First-principles data

Task: estimate the r2SCAN+rVV10 on r2SCAN geometries result for one impact of a neutral 25 eV Ar atom on clean Si(100)-p(2×2) (buckled dimers) + 10.2 Cl/nm² (perpendicular impact, aimed 1.95 Å laterally from a Cl atom lying 1.1 Å beneath the top and 1.75 Å from a Si atom 4.3 Å beneath the top, 0 K slab) (remark: not checked against measurements; a longer run might end differently; one trajectory, not a mean).
Answer: permanent energy change of the relaxed substrate and any sputtered or scattered species at rest, referenced to the unbombarded substrate and free projectile 0.91 eV

Task: estimate the r2SCAN+rVV10 on r2SCAN geometries result for one impact of a neutral 50 eV Kr atom on Si0.5Ge0.5(100)-(2×1), with one Cl on each dimer atom (incident along the normal, on a line that passes 0.53 Å from Cl 2.0 Å above the top and 1.22 Å from Ge at the top, slab at 0 K) (remark: not checked against measurements; the slab is thin for this impact; a longer run might end differently; one trajectory, not a mean).
Answer: permanent energy change of the relaxed substrate and any sputtered or scattered species at rest, referenced to the unbombarded substrate and free projectile 5.18 eV

Task: estimate the PBEsol on r2SCAN geometries result for one impact of a neutral 25 eV Ar atom on α-quartz SiO2(0001) (9.7 geminal silanols per nm²) with 9.7 OH per nm² replaced by Cl (impinging normally, impact parameters 1.93 Å (Cl, 0.7 Å above the top) and 0.54 Å (O, 1.4 Å below the top), slab 0 K) (remark: not checked against measurements; a longer run might end differently; one trajectory, not a mean; too near zero to tell its sign).
Answer: net reaction energy of the Ar impact, relaxed slab with Ar and all ejecta at rest, against the untouched slab and free projectile 0.00 eV

Task: estimate the RPBE on r2SCAN geometries result for one impact of a neutral 35 eV Ar atom on (2×1)-O phase on Mo(110), with half a monolayer of O in threefold hollow sites (normal incidence, aimed 0.1 Å from the highest atom (O), path passing 0.10 Å from O 1.1 Å above the top and 1.65 Å from Mo at the top, slab at 0 K) (remark: not checked against measurements; one trajectory, not a mean).
Answer: permanent energy change of the relaxed substrate and any sputtered or scattered species at rest, referenced to the unbombarded substrate and free projectile 3.19 eV

Q: What does r2SCAN+rVV10 on r2SCAN geometries give for one impact of a neutral 75 eV Ar atom on bare (110) face of W (impact along the surface normal, target point offset 0.1 Å from the highest W, lateral distances 0.10 Å to top W and 1.48 Å to subsurface W (2.1 Å deep), substrate temperature 0 K) (remark: not checked against measurements; a longer run might end differently; one trajectory, not a mean)?
A: The permanent energy change of the relaxed substrate and any sputtered or scattered species at rest, referenced to the unbombarded substrate and free projectile is 4.94 eV.

Task: estimate the r2SCAN result for one impact of a neutral 50 eV Ne atom on fluorinated monoclinic HfO2(-111) surface with 18.3 F atoms per nm² (impinging normally, impact parameters 1.14 Å (F, 1.0 Å above the top) and 1.30 Å (Hf, 0.5 Å below the top), slab 0 K) (remark: not checked against measurements; one trajectory, not a mean).
Answer: net reaction energy of the Ne impact, relaxed slab with Ne and all ejecta at rest, against the untouched slab and free projectile 1.40 eV